Computed values

ZnMgO2 [P3m1, no. 156], 4 + 4 superlattice
functional: DFT-PBE
computed band-gap energy: 1.25 eV
experiment: Mg0.5Zn0.5O (alloy): band gap 4.5 eV (film)

W4S4Se3Te [Pm, no. 6]
functional: GW (G₀W₀@PBEsol)
computed band-gap energy: 1.22 eV

Ta2WNbS3Te3Se2 [P3m1, no. 156], 1 + 1 superlattice
functional: vdW-DF
computed band-gap energy: 0.00 eV

GaAlIn4Sb6 [P3m1, no. 156], 1 + 1 superlattice
functional: DFT-PBEsol
computed band-gap energy: 0.00 eV